- MgSn5Se6 in C2/m: HSE06 theoretical band gap 0.47 eV
- Sc2GeAt2 in R-3m: HSE06+D3(BJ) theoretical band gap 0.46 eV
- NaFeAlH6 in P312, +1.5% (0001) biaxial strain: WC theoretical band gap 0.92 eV
- Y4SnBiS2 in P2/m: vdW-DF3-opt2 theoretical band gap 0.00 eV
- Sr4ZnO5 in I4, same cell size and shape as Ca4ZnO5: HSE06 theoretical band gap 4.78 eV
- C7H11NO4 in P21, at 4 GPa: DD-r2SCANH theoretical band gap 7.98 eV
- Y2SiSe in R-3m: HSE06 theoretical band gap 0.00 eV
- Ba2CoCuN2 in Pmmm: HSE06 theoretical band gap 0.00 eV